Simulation summary

We ran HSE06 ΔSCF on r²SCAN geometries on a Zn atom (with a share of the trapped electrons; neighbours O at 1.94, 2.02 and 2.11 Å; nearest metal Ga at 2.58 Å; 1.56 Å from the defect) at an O vacancy holding one H (charge -1; as H on metal; the missing O was bonded to 1 In and 2 Ga; nearest metals Ga at 1.5 Å, Zn at 1.6 Å, Zn at 2.3 Å, Ga at 2.5 Å and Ga at 3.0 Å) in InGaZnO$_4$ (amorphous) (remark: not checked against measurements; a learned potential made the glass; metals trap two of the electrons, and in HSE06 such forms are almost never as stable as charge +1; without the cell's charged background, about 0.2 eV higher per unit of positive charge) and found that its Zn 2p core-level shift (CLS) from the mean Zn binding energy in the pristine film is -0.24 eV.
When the Au$_{\mathrm{Zn}}$ defect in zinc oxide (charge +1, atom: Zn with 3 O at 1.90 Å, 5.4 Å from the defect) is calculated with HSE06 ΔSCF on r²SCAN geometries (remark: such values missed their lab check, which had only other elements), the Zn 2p core-level binding energy shift from the defect-free crystal is 1.25 eV.
When a Zn atom (neighbours O at 1.90, 2.01 and 2.03 Å; H at 1.57 Å; nearest metal Zn at 2.79 Å; 1.57 Å from the defect) at an O vacancy holding one H (charge -1; as H on metal; the missing O was bonded to 1 In, 1 Ga and 2 Zn; nearest metals Ga at 1.5 Å, In at 1.9 Å, Zn at 2.2 Å, In at 3.0 Å and In at 3.6 Å) in amorphous In-Ga-Zn oxide (In:Ga:Zn = 2:1:2) is calculated with r²SCAN ΔSCF (remark: not checked against measurements; a learned potential made the glass; metals trap two of the electrons, and in HSE06 such forms are almost never as stable as charge +1; without the cell's charged background, about 0.2 eV higher per unit of positive charge), the Zn 2p core-level shift (CLS) from the mean Zn binding energy in the pristine film is 0.20 eV.
We ran r²SCAN ΔSCF on a Zn atom (with a share of the trapped electrons; neighbours O at 1.91 and 1.97 Å; nearest metal In at 2.61 Å; 3.76 Å from the defect) at interstitial H (charge -1; as a hydroxyl; nearest metals Zn at 2.4 Å, Zn at 2.4 Å, Zn at 2.6 Å, Ga at 2.7 Å and Ga at 2.8 Å) in amorphous InGaZnO_x (In/Ga/Zn molar ratio 1/3/6) (remark: not checked against measurements; a learned potential made the glass; metals trap two of the electrons, and in HSE06 such forms are almost never as stable as charge +1; includes a lasting rearrangement of the glass; without the cell's charged background, about 0.2 eV higher per unit of positive charge) and found that its Zn 2p core-level shift (CLS) from the mean Zn binding energy in the pristine film is 0.37 eV.
When a Zn atom (neighbours O at 1.94, 2.04 and 2.06 Å; H at 1.65 Å; nearest metal Zn at 2.82 Å; 1.65 Å from the defect) at an O vacancy holding one H (charge +1; as H on metal; the missing O was bonded to 2 In and 2 Zn; nearest metals Zn at 1.8 Å, Zn at 2.0 Å, In at 2.3 Å, In at 2.6 Å and Ga at 3.4 Å) in amorphous InGaZnO_x (In/Ga/Zn molar ratio 2/1/1) is calculated with LAK ΔSCF on r²SCAN geometries (remark: not checked against measurements; a learned potential made the glass; without the cell's charged background, about 0.2 eV higher per unit of positive charge), the Zn 2p core-level shift (CLS) from the mean Zn binding energy in the pristine film is 0.89 eV.
We ran r²SCAN ΔSCF on a Zn atom (neighbours O at 1.86, 1.96, 2.05, 2.21 and 2.31 Å; nearest metal Ga at 2.84 Å) in amorphous In-Ga-Zn oxide (In:Ga:Zn = 1:2:1) (defect-free, quenched sample 1) (remark: not checked against measurements; a learned potential made the glass) and found that its Zn 2p core-level shift (CLS) from the mean Zn binding energy in the pristine film is -0.16 eV.
We ran HSE06 ΔSCF on r²SCAN geometries on a Zn atom (neighbours O at 1.85, 1.89 and 1.92 Å; nearest metal Zn at 2.77 Å; 2.44 Å from the defect) at an O vacancy (charge +2; the missing O was bonded to 1 In and 3 Zn; nearest metals Zn at 2.4 Å, Zn at 2.4 Å, Zn at 2.4 Å, In at 2.6 Å and Zn at 3.1 Å) in amorphous InGaZnO_x (In/Ga/Zn molar ratio 1/1/4) (remark: not checked against measurements; a learned potential made the glass; includes a lasting rearrangement of the glass; without the cell's charged background, about 0.2 eV higher per unit of positive charge) and found that its Zn 2p core-level shift (CLS) from the mean Zn binding energy in the pristine film is 0.73 eV.
We ran LAK ΔSCF on r²SCAN geometries on a metal with a share of the trapped electrons at interstitial H (charge -1; with two electrons trapped on metals) in amorphous indium-zinc oxide (1:3 In:Zn) (remark: not checked against measurements; a learned potential made the glass; without the cell's charged background, about 0.2 eV higher per unit of positive charge; most sites may ionize in a larger cell; some sites include a lasting rearrangement of the glass; most sites are probably less stable than at charge +1) and found that its Zn 2p binding energy minus its mean value in the defect-free film (minimum over 9 Zn sites) is -0.75 eV and its highest Zn 2p core-level shift among 9 Zn sites, relative to the mean Zn 2p binding energy of the defect-free film is 0.08 eV.